DFT (PBE) gives FeSi-type OsSi in P213 a minimum optical phonon frequency ω_min at the Γ point (imaginary modes negative) of 121.7 cm^-1. MACE-MPA-0 (machine-learned potential) predicts that Zr₄NbN₅ in R3̄m has a minimum optical phonon frequency ω_min at the Γ point (imaginary modes negative) of 70.76 cm^-1. DFT (PBE) predicts that Ag2LiScCl6 in Fm-3m has a minimum optical phonon frequency ω_min at the Γ point (imaginary modes negative) of -115.5 cm^-1. EAM (force field) gives Ti₃MoAl₈ in Amm2 a minimum optical phonon frequency ω_min at the Γ point (imaginary modes negative) of 89.17 cm^-1. Tersoff (force field) gives ordered Ge₀.₂₅Si₀.₇₅ in R3m (+1.5% biaxial strain in the (0001) plane) a minimum optical phonon frequency ω_min at the Γ point (imaginary modes negative) of 140.6 cm^-1. DFT (PBE) predicts that ordered In₀.₅Ga₀.₅P₀.₅Sb₀.₅ in Pmm2 (+1.2% biaxial strain in the (100) plane) has a minimum optical phonon frequency ω_min at the Γ point (imaginary modes negative) of 56.94 cm^-1. DFT (PBEsol) predicts that ordered Ge₀.₇₅Si₀.₂₅O₂ in R3̄ has a minimum optical phonon frequency ω_min at the Γ point (imaginary modes negative) of 177.0 cm^-1, a relative permittivity εr (electronic contribution, averaged over directions) of 5.157 and a direction-averaged n(0) of 2.271. PET-MAD-S 1.6 (machine-learned potential) predicts that hexagonal close-packed Ir (-2% biaxial strain in the (0001) plane) has a minimum optical phonon frequency ω_min at the Γ point (imaginary modes negative) of 100.4 cm^-1.